DFT results

Q: What does r2SCAN molecular dynamics give for the N recoil in hexagonal gallium(III) nitride (GaN) (P6₃mc) (hexagonal wurtzite lattice, struck atom bound to 4 gallium atoms, cell of 192 atoms at 0 K, a single 32.6 eV recoil in the [0.11 0.08 -0.19 -1] direction, 10° from heading straight for a bonded atom, initial line of flight missing the gallium atom 1.9 Å ahead by 0.3 Å)?
A: The distance of the primary knock-on atom (PKA) from its initial position at 26.51 fs is 1.70 Å, the distance of the primary knock-on atom (PKA) from its initial position at 39.06 fs is 2.56 Å, the distance of the primary knock-on atom (PKA) from its initial position at 59.01 fs is 3.39 Å, the distance of the primary knock-on atom (PKA) from its initial position at 88.12 fs is 4.15 Å, the distance of the primary knock-on atom (PKA) from its initial position at 129.72 fs is 3.95 Å and the distance of the primary knock-on atom (PKA) from its initial position at 196.61 fs is 3.84 Å.

Task: estimate the r2SCAN molecular dynamics result for a recoiling Al atom in AlAs (F-43m) (bonded to 4 As, 144-atom cell at 0 K, kicked along [0.34 0.92 -1], 49° from pointing at a bonded neighbour, on a line that passes 1.0 Å from the Al atom 3.9 Å ahead, one trajectory after a recoil of 9.95 eV).
Answer: distance of the primary knock-on atom (PKA) from its initial position at 37.57 fs 2.49 Å, distance of the primary knock-on atom (PKA) from its initial position at 55.51 fs 3.20 Å, distance of the primary knock-on atom (PKA) from its initial position at 80.81 fs 3.81 Å, distance of the primary knock-on atom (PKA) from its initial position at 124.64 fs 4.57 Å, distance of the primary knock-on atom (PKA) from its initial position at 183.08 fs 4.88 Å and distance of the primary knock-on atom (PKA) from its initial position at 270.73 fs 5.05 Å

Q: What does r2SCAN molecular dynamics give for the Sb recoil in cubic aluminium antimonide (AlSb) (F-43m) (individual trajectory, 144-atom cell, T = 0 K, struck atom bound to 4 Al atoms and given 13.1 eV of kinetic energy, directed about 3° from [111] and 68° from the direction of a bonding partner, Al atom 4.6 Å forward along the recoil axis at a lateral offset of 2.3 Å)?
A: The distance of the primary knock-on atom (PKA) from its initial position at 863.64 fs is 5.54 Å.

Q: What does r2SCAN molecular dynamics give for the O recoil in indium gallium zinc oxide (InGaZnO₄) (layered, Ga/Zn-ordered structure, axes b < a < c, bonded to 3 In and 1 Zn, 182-atom cell at 0 K, kicked along [0.04 1 0.49], 31° from pointing at a bonded neighbour, on a line that passes 1.1 Å from the O atom 2.6 Å ahead, one trajectory after a recoil of 20.6 eV) (remark: may be off, as a trajectory didn't conserve energy well)?
A: The distance of the primary knock-on atom (PKA) from its initial position at 315 fs is 3.74 Å and the distance of the primary knock-on atom (PKA) from its initial position at 468.3 fs is 3.52 Å.